Simulation summary

According to RPBE//r²SCAN+rVV10, the etch step CCl4(g) → CCl (on 3 Si) + 3 Cl (each on 1 Si), with the surface's Si-Si parted (CCl4 breaking its C-Cl bond) on bare Si(100), with buckled dimers (p(2×2)) (1.18 nm² cell) (remark: not checked against measurements) has an activation energy referenced to the starting configuration of the path of -0.02 eV, a saddle-point energy relative to the separated reactants of 0.15 eV, a reverse activation energy of 4.98 eV and an overall energy barrier (largest energy rise from any state to any later state) of 0.16 eV. According to harmonic transition-state theory on rev-vdW-DF2, the dissociation step *AlH(CH3)Cl → *AlHCl + *CH3 on the (110) facet of CoAl terminated by both Al and Co (remark: this method missed its lab check on barriers; no saddle, as the path falls straight to the products) has a decadic logarithm of the forward rate coefficient in s⁻¹ at 200 °C of 10.2, a decadic logarithm of the forward rate coefficient in s⁻¹ at 300 °C of 10.5, a decadic logarithm of the forward rate coefficient in s⁻¹ at 400 °C of 10.8, a common logarithm of the rate constant of the back reaction in s⁻¹ per site, at 300 °C and unit coverages of 8.5 and a log10 of the reaction probability per gas-surface collision at 300 °C of 0.0.